DFT results

cubic Ru2SiS4 (Fd-3m, cubic) by r²SCAN => D_calc 5.05 g/cm^3, energy relative to competing phases 294 meV atom⁻¹, E_coh per atom 4.57 eV per atom
rhombohedral Ge2Te3 (R-3m, rhombohedral) by r2SCAN+rVV10 => D_calc 6.31 g/cm^3, energy relative to competing phases 47 meV atom⁻¹, E_coh per atom 3.12 eV per atom, density of states at the Fermi level 0.53 per eV per atom
trigonal Hf4C3F2 (P-3m1, trigonal) by r2SCAN+D4 => D_calc 11.12 g/cm^3, energy relative to competing phases 68 meV atom⁻¹, density of states at the Fermi level 0.15 per eV per atom
Sc20Zr7N26 (Fm-3m) by r²SCAN => D_calc 5.06 g/cm^3, energy relative to competing phases 12 meV atom⁻¹, E_coh per atom 6.74 eV per atom, density of states at the Fermi level 0.26 per eV per atom